We ran r2SCAN meta-GGA on HfBeGe in P-6m2, hexagonal and found that its ρ(300 K) is 17 uOhm cm.
When MgTiTeO6 in P312, trigonal (temperature: 300) is calculated with Boltzmann equation in PET-MAD, on a structure that the potential relaxed and DFT didn't, the average lattice thermal conductivity at 300 K from the Boltzmann transport equation with a machine-learned potential is 6.98 W/m·K, the lattice thermal conductivity along the most conductive direction at 300 K from the Boltzmann transport equation with a machine-learned potential is 8.07 W/m·K, the lowest principal lattice thermal conductivity (LTC) at 300 K from a phonon BTE calculation with a machine learning potential (MLP) is 4.80 W/m·K, the ratio of maximum to minimum directional lattice thermal conductivity at 300 K from the Boltzmann transport equation with a machine learning interatomic potential is 1.68, the average isotopically pure lattice thermal conductivity at 300 K (BTE, machine-learning potential) is 7.10 W/m·K and the MLIP-BTE average phonon linewidth normalized by frequency at 300 K is 2.08 %.
We ran phonons alone in PBEsol, at 300 K on PdAs2 in Pnnm, orthorhombic and found that its electronic mean free path ℓ at T = 300 K is 15.0 nm.
When Lu2SeS2 in Immm (temperature: 300) is calculated with r2SCAN+rVV10, the κL along c at 300 K (r2SCAN-BTE) is 4.83 W/m·K.
When Zn2ScAlO5 in P63/mmc is calculated with r2SCAN meta-GGA, the mean atomic volume is 11 Å³ per atom.
We ran HSE06 hybrid DFT on KMgBO3 in P213 and found that its calculated VBM–CBM gap is 6.3 eV.
When BaTeF6 in P2_12_12_1, orthorhombic (gap: G0W0) is calculated with the Bethe-Salpeter equation (on r2SCAN's bands), the lowest singlet exciton binding energy from the Bethe–Salpeter equation is 1.749 eV, the E(first bright exciton) − E(S1) is 159 meV, the E(first non-dark singlet) − E(S1) is 146 meV, the first bright exciton's total oscillator strength is 0.81 per nm³, the oscillator strength of the first bright exciton along its strongest polarization direction is 2.4 per nm³ and the exciton singlet–triplet splitting is 1007.7 meV.
When CaLu3CO3 in Pm-3m, cubic is calculated with r2SCAN meta-GGA, the mass density is 9.61 g/cm3, the E_compound − E_competing phases is 11 meV atom⁻¹, the cohesive energy (E_coh) is 6.47 eV/atom and the Fermi-level density of states is 0.16 per eV per atom.
We ran r2SCAN+rVV10 on KHg in Pm-3m, cubic and found that its formation energy from the elements is -0.2 eV/atom. As measured, KHg (P-1) has a formation enthalpy of -54.4 kJ/mol.
We ran r2SCAN+rVV10 on a (103)-oriented surface of Al2SbAs in I-42d, tetragonal and found that its E_surf is 1.0 J m-2.
We ran DFT (HSE06) on MoBO3 in R-3c, rhombohedral (start: HSE06) and found that its energy gap Eg of the HSE06 starting point for one-shot GW is 3.15 eV.
We ran r2SCAN meta-GGA on MnPo7O16 in C2, monoclinic and found that its compression modulus is 56 GPa.
We ran r2SCAN meta-GGA on NbVN in P4/nmm, tetragonal (spin-orbit: if heavy) and found that its lowest principal value of ρe-ph at 300 K from r2SCAN with any correction for spin-orbit interaction is 14.79 uOhm cm, its r2SCAN electrical resistivity anisotropy ratio (max/min, including any SOC correction) is 3.25, its phonon contribution to the resistivity at 77 K from Ziman's formula with the r2SCAN functional and any spin-orbit coupling (SOC) correction is 1.81 uOhm cm, its temperature coefficient of the phonon-limited resistivity at 300 K (r2SCAN, with any spin-orbit correction) is 0.413 % per K, its r2SCAN Drude scattering time τ of electrons at 300 K, including any SOC correction is 8.8 fs and its r2SCAN plasma energy including any spin-orbit correction is 5.39 eV.
When PSe in P2_1/c, monoclinic is calculated with a photodiode's simulation (drift-diffusion, with HSE06's gap and AMSET on r2SCAN's bands), the bandwidth-efficiency product (BEP) is 0.00 GHz and the quantum efficiency η at λ = 430 nm is 0.00 %.
We ran r2SCAN, from the optical spectrum on Mo4C15O4N3Cl8 in Amm2, orthorhombic (wavelength: 633, thickness: 10) and found that its intraband plasma frequency is 3.60 eV.
When BiSbSe3 in Pnma, orthorhombic is calculated with HSE06+D3, the net magnetization is 0.0 μB per atom.